## MgZn₃O₄ (space group Pmm2, no. 25), at 10 GPa
DFT (PBEsol) results
lattice constant a: 3.174 angstrom
unit-cell parameter b: 6.322 angstrom
unit-cell edge length c: 4.434 angstrom
ρ: 5.308 g/cm^3
mean NN distance: 1.929 angstrom
minimum first-shell distance around Mg: 1.917 angstrom

## KAlO2 (space group Fd-3m)
DFT (PBE) results
lattice constant a: 8.076 angstrom
ρ: 2.473 g/cm^3
mean NN distance: 2.148 angstrom
measured: a = 7.69 Å (cubic, high-cristobalite related)

## PtRuGeSi (space group Pmc2₁, no. 26)
DFT (PBE) results
V/N: 15 Å^3/atom

## Hf₅CuSn₃ (space group P6₃/mcm, no. 193)
r2SCAN meta-GGA results
DOS within ~0.4 eV of EF: 0.675 states/eV per atom

## K₅Sr₂Bi₃ (space group I4/mmm, no. 139)
DFT-LDA results
V/N: 40 Å^3/atom

## LaFe₃Sn₂ (space group P6/mmm, no. 191), +0.8% biaxial strain in the (0001) plane
DFT (PBE) results
magnetic moment: 1.0 μB/atom

## cubic perovskite BaRuO3 (space group Pm-3m)
rSCAN results
DOS within ~0.2 eV of EF: 0.247 states/eV per atom
spin polarisation of the electronic states near the Fermi level: -49.42 %
maximum local spin moment: 1.624 μ_B

## Si₅C₇ (space group Amm2, no. 38), at 1 GPa
DFT-LDA results
V/N: 12 Å^3/atom

## Ga₂AlN₃ (space group R3, no. 146), +2.4% biaxial strain in the (0001) plane, other dimensions held
DFT (PBE) results
frequency of the lowest Γ-point optical mode (negative values denote imaginary frequencies): 153.2 cm-1
mean clamped-ion dielectric constant: 5.653

## Zn2SeTe (space group Amm2)
DFT (PBEsol) results
DOS within ~0.2 eV of EF: 0.257 states/eV per atom
avg. Fermi velocity vF: 4.830 10⁵ m/s

## hcp cadmium metal, -1% biaxial strain in the (0001) plane
DFT (PBE) results
frequency of the lowest Γ-point optical mode (negative values denote imaginary frequencies): 29.69 cm-1

## YNi₂Al₃ (space group P6/mmm, no. 191), -4.5% biaxial strain in the (11-20) plane
DFT (PBEsol) results
strain perpendicular to the (112̄0) plane: 3.724 %